Computed values

crystal  space group  system  method  result
Ca2Zn3Al  R-3m, No. 166  -  PBE  mass per unit volume 4.10 g/cc; decomposition energy ΔE_d (compound minus competing phases) 11 meV atom⁻¹; cohesion energy 2.06 eV atom⁻¹; density of states at the Fermi energy 0.42 per eV per atom
Rb2PdSb2  Cmcm, No. 63  no spin  r²SCAN+rVV10  formation energy from the elements -0.44 eV atom⁻¹